α-Al2O3 (space group R-3c), C on Al's site next to C on Al's site, charge -2, Ci symmetry, local vibrational mode: the 3rd highest of 5, shared by the defect's C and C by r²SCAN → proportion of the vibrational mode's kinetic energy carried by one atom of the defect's carbon pair 0.33, mode kinetic energy fraction on the second of the defect's two C atoms 0.33, fraction of the mode's kinetic energy on an O atom 1.31 Å from the defect's C (larger fraction of 2 such atoms) 0.16, fraction of the mode's kinetic energy on an O atom 1.31 Å from the defect's C (smaller fraction of 2 such atoms) 0.16, angle of the mode eigenvector to the crystallographic c axis at one of the defect's two carbon atoms 36 deg
wurtzite GaN (space group P63mc), Al on Ga's site next to interstitial N, charge +1, Cs symmetry, local vibrational mode: the 6th highest of 6, in a phonon gap by r²SCAN → fractional contribution to the mode kinetic energy from a Ga neighbour 1.97 Å away from the N of the defect 0.02, vibration angle of the defect's Al atom with respect to the c-axis 77 deg
cubic diamond (C), Mg_C–B_C, charge +1, C3v symmetry, local vibrational mode: the only one, 2-fold degenerate by r²SCAN → KE(defect B)/KE(mode) 0.26, fraction of the mode's kinetic energy on a C atom 1.52 Å from the defect's B atom (largest fraction among 3 such atoms) 0.16, kinetic energy fraction of the mode localized on the 2nd largest contributor of the 3 C neighbors at 1.52 Å from the defect B 0.15, kinetic energy fraction of the mode localised on the 3rd largest contributor of the 3 C neighbours at 1.52 Å from the defect B 0.14
tungstenite (WS2) (space group P6_3/mmc), H_i–V_W, 2H polytype, at the measured lattice, charge -1, Cs symmetry, local vibrational mode: the 3rd highest of 3, a bend or wag of H across its bond to S by r²SCAN (remark: the ground state's spin is unsure) → KE(defect H)/KE(mode) 0.95, mode kinetic energy fraction on S at 1.35 Å from the defect's H 0.04, vibration angle of the defect's H atom with respect to the c-axis 89 deg
2H-MoS2 (space group P6_3/mmc), V_S–N_S, 2H polytype, at the measured lattice, charge -1, C3v symmetry, local vibrational mode: the highest of 2, 2-fold degenerate by r²SCAN → KE(defect N)/KE(mode) 0.93, fraction of the mode's kinetic energy on a Mo atom 1.94 Å from the defect's N atom (largest fraction among 3 such atoms) 0.02, kinetic energy fraction of the mode localized on the 2nd largest contributor of the 3 Mo neighbors at 1.94 Å from the defect N 0.02, kinetic energy fraction of the mode localised on the 3rd largest contributor of the 3 Mo neighbours at 1.94 Å from the defect N 0.02
wurtzite ZnO, Na_Zn–N_O, charge -1, C3v symmetry, local vibrational mode: the 2nd highest of 2, in a phonon gap by r²SCAN → kinetic energy fraction of the mode localized on the 2nd largest contributor of the 3 Zn neighbors at 1.92 Å from the defect N 0.03, kinetic energy fraction of the mode localised on the 3rd largest contributor of the 3 Zn neighbours at 1.92 Å from the defect N 0.03, vibration angle of the defect's N atom with respect to the c-axis 0 deg
4H-SiC (space group P63mc), Mg on Si's site next to a vacancy of C, 4H polytype, charge -1, Cs symmetry, local vibrational mode: the 2nd highest of 3, mostly of atoms other than the defect's Mg, in a phonon gap by r²SCAN → fractional contribution to the mode kinetic energy from a C neighbour 2.12 Å away from the Mg of the defect 0.36, fraction of the mode's kinetic energy on a C atom 2.09 Å from the defect's Mg atom (larger fraction of 2 such atoms) 0.08, fractional contribution of a nearby carbon atom to the kinetic energy of the mode (greater of 2 such contributions) 0.07, mode kinetic energy fraction on the smaller contributor of 2 nearby C atoms 0.07, lesser of the fractional contributions to the mode kinetic energy from the 2 C neighbours 2.09 Å away from the Mg of the defect 0.05
hexagonal BN, V_B–C_B, at the measured lattice, charge -1, Cs symmetry, local vibrational mode: the only one, mainly a stretch of N-C by r²SCAN → KE(defect C)/KE(mode) 0.49, mode kinetic energy fraction on N at 1.27 Å from the defect's C 0.37, vibration angle of the defect's C atom with respect to the c-axis 90 deg
zinc blende GaP (space group F-43m), V_P–N_P, charge -1, C1 symmetry, local vibrational mode: the 2nd highest of 3 by r²SCAN → KE(defect N)/KE(mode) 0.92, fractional contribution to the mode kinetic energy from a Ga neighbour 2.06 Å away from the N of the defect 0.02, angle between ⟨110⟩ and the displacement of the defect N atom 14 deg
cubic Y2O3 (space group Ia-3), interstitial H next to interstitial H, charge 0, C1 symmetry, local vibrational mode: the 6th highest of 6, a bend or wag of H across its bond to O by r²SCAN (remark: the structure may be metastable in r2SCAN) → E_kin(atom)/E_kin(mode) for the defect H nearest to O 0.92, mode kinetic energy fraction on O at 0.98 Å from the defect's H 0.03, angle relative to ⟨110⟩ at which the defect's hydrogen closest to oxygen vibrates 12 deg
zinc blende AlAs (space group F-43m), V_As–C_As, charge 0, Cs symmetry, local vibrational mode: the 11th highest of 11 found about its light atoms, mostly of atoms other than the defect's C, in a phonon gap by r²SCAN (remark: the defect has a further local mode, which wasn't calculated) → fraction of the mode's kinetic energy on an Al atom 2.04 Å from the defect's C (largest fraction among 3 such atoms) 0.24, mode kinetic energy fraction on Al at 2.04 Å from the defect C atom (2nd highest value among 3 such neighbors) 0.14, proportion of the vibrational mode's kinetic energy carried by an Al neighbour 2.04 Å away from the C of the defect (3rd greatest share of 3 such neighbours) 0.13, KE(defect C)/KE(mode) 0.09, mode kinetic energy fraction on Al at 1.96 Å from the defect's C 0.05
hexagonal La2O3 (space group P-3m1), N_O–Al_La, charge -1, at a 4-fold site of O, C1 but nearly Cs symmetry, local vibrational mode: the 2nd highest of 4, mainly a stretch of O-Al by r²SCAN → fraction of the mode's kinetic energy on an O atom 1.82 Å from the defect's Al (larger fraction of 2 such atoms) 0.40, mode kinetic energy fraction on O at 1.84 Å from the defect's Al 0.19, fraction of the mode's kinetic energy on an O atom 1.82 Å from the defect's Al (smaller fraction of 2 such atoms) 0.18, KE(defect Al)/KE(mode) 0.17